Computed values

harmonic transition-state theory on optB88-vdW//rev-vdW-DF2 gives COOH* → CO* + OH* on hex. MoSi₂(10-11) (Si-term.) (remark: the same calculation in rev-vdW-DF2 missed its lab check on barriers; the surface itself rearranges) a base-10 logarithm of the forward reaction rate constant in s⁻¹ at 200 °C of 3.9, a base-10 logarithm of the forward reaction rate constant in s⁻¹ at 300 °C of 5.5 and a base-10 logarithm of the forward reaction rate constant in s⁻¹ at 400 °C of 6.7.

LAK on r2SCAN geometries predicts that an O atom (bonded to 1 In, 1 Ga and 2 Zn; 2.93 Å from the defect) at an O vacancy holding one H (charge +1; as H on metal; the missing O was bonded to 2 In, 1 Ga and 1 Zn; nearest metals Ga at 1.6 Å, Zn at 2.0 Å, In at 2.2 Å, In at 2.6 Å and Zn at 3.3 Å) in amorphous phase of InGaZnO₄ (3 K/ps quench) (remark: such values missed their lab check; a learned potential made the glass) has a ¹⁷O quadrupole coupling C_Q (eQV_zz/h) of -3.58 MHz.

r²SCAN predicts that cobalt diffusion via vacancies in niobium(IV) carbide (Fm-3m) (C-site species + V_C pair, chemical-potential range cut off by elemental precipitation or spontaneous vacancies, stability against other compounds not imposed) (remark: this method missed its lab check; diffusion in real samples may be far faster) has an activation energy for diffusion including vacancy formation in the niobium-rich limit of 2.34 eV and an activation energy for diffusion including vacancy formation in the carbon-rich limit of 2.41 eV.

r2SCAN+rVV10 predicts that WF₆ on non-crystalline Al₂O₃ with 7.2 F per nm² (molecular adsorption, coverage 0.90 nm⁻²) (remark: one small patch, and a learned potential made the glass; the surface is metastable, as it has a lower form; a bond of the surface opens) has a net charge of the adsorbed species by Bader partitioning of -0.63 e and an adsorption-induced vacuum level shift of -0.05 eV.

RPBE + transition-state theory with r2SCAN vibrations predicts that V_Si in palladium monosilicide (Pnma) (remark: the same calculation in r2SCAN missed its lab check on diffusion in compounds) has a lg D of the migrating defect in the [010] direction (b axis), D in cm² s⁻¹, 300 °C of -9.1.

optB88-vdW//r2SCAN+rVV10 gives the reaction O-H* + HfCpCl3 → O-HfCl3* + CpH (HfCpCl3 = trichloro(cyclopentadienyl)hafnium) on amorphous WO3 with 4.1 OH per nm² (a model of tungsten's native oxide) (1.46 nm² cell) (remark: r2SCAN+rVV10 missed its lab check on barriers; one patch of a glass that a learned potential made) a surface reaction barrier starting from the adsorbed state of 0.92 eV and a transition-state energy referenced to the reactants at infinite separation of -0.36 eV.

r2SCAN + T-matrix and Boltzmann transport predicts that Nᵢ in zinc-blende GeSi (ordered model, q = -1, n_def = 1×10²⁰ cm⁻³, without phonon-carrier scattering) (remark: this method missed its lab check on dopants that give free carriers; the real, disordered material conducts heat much less well) has a κ_L at 200 K of 72.0 W/m·K, a κ_L at 400 K of 42.0 W/m·K and a κ_L at 600 K of 31.5 W/m·K.

ωB97X-D3(BJ) gives the gas-phase ligand exchange CuI + AlH3 → CuH + AlH2I a Cu-H distance (new bond, first product) of 1.49 Å, a Mayer bond order between the newly bonded Cu and H atoms in the first product of 1.02, a Hirshfeld partial charge on the Cu atom of the first product of 0.20 e, a length of the newly formed Al–I bond in the second product of 2.45 Å, a Mayer bond order of the new Al-I bond in the second product of 1.20 and a Hirshfeld charge on Al in the second product of 0.46 e.

r2SCAN ΔSCF on r2SCAN+rVV10 geometries predicts that an F atom (in HF, which has no bond to the surface; bonded to H; donating an H bond to O) of reacted F2 (split into HF (with H from the slab, with no bond to the surface) and F (on N)) on β-Si₃N₄ (0001) facet functionalized with OH at 6.0/nm² and NH at 6.0/nm² (adsorbed at an areal density of 0.67/nm²) (remark: its lab check passed, but had no case like this; the surface is metastable, as it has a lower form; other products may be lower) has a BE(F 1s) relative to E_vac of the surface prior to adsorption (single-line experimental calibration) of 691.69 eV.

B3LYP-D4/C-PCM with no outer waters predicts that aqueous C6H4O7⁴⁻ (singlet; ligand, in any protonation state: citrate) has a maximum harmonic vibrational wavenumber of 3124 cm^-1.

transition-state theory on ωB97M-V//r2SCAN+rVV10 with a CCSD(T) cluster correction predicts that the etch step (*O)3Si(OH) + HF(g) + H2O(g) → (*O)3SiF + H2O(g) + H2O(g) (HF replacing OH, with H2O as the proton's relay) on amorphous SiO2 with 4.1 OH per nm² (at a site where one Si atom starts bonded to O at 1.59, O at 1.61, O at 1.64, O at 1.65 Å, 1.45 nm² cell) (remark: r2SCAN+rVV10 missed its lab check on barriers; one patch of a glass that a learned potential made; one site of one small amorphous model; the surface is metastable, as it has a lower form) has a base-10 logarithm of the forward rate constant in s⁻¹ at 25 °C, with the adsorbed state as the initial state of -9.9, a base-10 logarithm of the forward rate constant in s⁻¹ at 250 °C, with the adsorbed state as the initial state of -0.6 and a base-10 logarithm of the forward rate constant in s⁻¹ at 600 °C, with the adsorbed state as the initial state of 4.3.

harmonic transition-state theory on RPBE//rev-vdW-DF2 gives Ru(tmm)(CO)* dissociation to Ru(CO)* + tmm* on the (0001) facet of ruthenium (tmm: trimethylenemethane) (remark: close to its periodic image, so may depend on the cell's size) a base-10 logarithm of the forward reaction rate constant in s⁻¹ at 200 °C of 3.1, a base-10 logarithm of the forward reaction rate constant in s⁻¹ at 300 °C of 4.7, a base-10 logarithm of the forward reaction rate constant in s⁻¹ at 400 °C of 5.9 and a common logarithm of the rate constant of the back reaction in s⁻¹ per site, at 300 °C and unit coverages of 4.8.

harmonic transition-state theory on RPBE//rev-vdW-DF2 gives RuO(OH)* → RuO₂* + H* on Ru/Si-terminated RuSi(110) with the CsCl structure a base-10 logarithm of the forward reaction rate constant in s⁻¹ at 200 °C of 2.5, a base-10 logarithm of the forward reaction rate constant in s⁻¹ at 300 °C of 4.4 and a base-10 logarithm of the forward reaction rate constant in s⁻¹ at 400 °C of 5.6.

r²SCAN gives the V_Si–Liᵢ center in diamond cubic elemental silicon (M_tot = 3 μ_B at q = 0, M_tot = 2 μ_B at q = -1) (remark: the spin is unsure; such values missed their lab check) a PL FWHM (0 K, electron capture, initial charge 0) of 0.05 eV and a PL band width W(0 K) for hole capture by the -1 state of 0.12 eV.

scalar-relativistic r2SCAN gives a pair of neutral Sc and Tc atoms in vacuum (lowest-energy state found, separate α and β spatial orbitals) a net number of unpaired electrons at 1.2 Å of 0.00, a net number of unpaired electrons at 1.3 Å of 0.00, a net number of unpaired electrons at 1.4 Å of 0.00, a net number of unpaired electrons at 1.5 Å of 0.00, a net number of unpaired electrons at 1.6 Å of 2 and a net number of unpaired electrons at 1.8 Å of 2.

r2SCAN + harmonic transition-state theory predicts that regular O atom near the a-SiO₂/a-InGaZnO₄ interface (model 2) (3.2 Å into the amorphous InGaZnO4 from interface 1, total charge +1, reaction: O-H → H on another O, sought towards the channel's middle) (remark: one path at one site in one model; only H's modes are counted; no tunnelling; not checked against measurements) has a H/D KIE for the forward step at 125 °C of 3.7, a H/D KIE for the forward step at 400 °C of 2.4, a reverse-rate isotope ratio, H over D, at T = 125 °C of 3.9 and a reverse-rate isotope ratio, H over D, at T = 400 °C of 2.4.